Simulation summary

formula	space group	theory	elastic constant (C11) [GPa]	elastic constant (C12) [GPa]	elastic constant (C13) [GPa]	elastic constant (C33) [GPa]	elastic constant (C44) [GPa]	elastic constant (C14) [GPa]
C2GaNb4	R-3m	r²SCAN	362	120	131	316	82.3	32.2